Calculated properties

Compound, Case, Theory, Remark, Result
elemental silicon, "Au substitutional next to an In substitutional, charge 0, spin 1, about C3v symmetry, nucleus: Si with 4 Si at 2.35 to 2.36 Å, 5.93 Å from the atom with the most spin, mean of 6 alike", PBEsol on HSE06 geometries, the ground state is unsure; the isotropic part lacks core polarization, isotropic part of the ²⁹Si hyperfine tensor -7.61 MHz; anisotropic ²⁹Si hyperfine constant b (A∥ = a + 2b) -1.88 MHz
MoOCl₄(a) → MoCl₄(a) + O(a) on Si-terminated Mo₃Si(110) predosed to a coverage of 14.8 H atoms/nm², simulation cell of 1.35 nm² in the surface plane, r2SCAN+rVV10//rev-vdW-DF2, "the same calculation in rev-vdW-DF2 missed its lab check on clean surfaces' barriers; the saddle has no imaginary mode on a rigid slab; the layer rearranges into a higher form than its reference, and a lower one may exist; the saddle is mainly another motion than the bond's breaking", "coverage-induced shift of the transition-state energy from its clean-surface value, both relative to the gas phase 0.47 eV"